Simulation summary

Formula; System; Theory; Remark; Vibrational frequency in the harmonic approximation [cm^-1]
hydroxylated (101) face of α-cristobalite SiO2 with 4.9 OH nm⁻² present as single silanols; band of the antisymmetric Si-O stretch of O bonded to two Si and Y (one mode per cell) at the reacting site before the step Y-O-H* + HfCl4 → Y-O-HfCl3* + HCl (earlier: YCp3 binds at O-H and loses Cp as CpH, then H2O replaces the grafted group's Cp with OH, releasing CpH (twice)), 1.6 nm² supercell; GGA-PBEsol; "such values missed their lab check in r2SCAN+rVV10; one OH had gained or lost an atom beforehand, which the equation doesn't show"; 1031